Calculated properties

Q: What does r²SCAN give for Be4Al2O7 (space group #160)?
A: The magnetization M is 0.00 Bohr magnetons per atom.

Task: estimate the r²SCAN result for Sc2Zr3N4 (space group P-3m1) (remark: the magnetic order is undecided).
Answer: magnetization M 0.05 Bohr magnetons per atom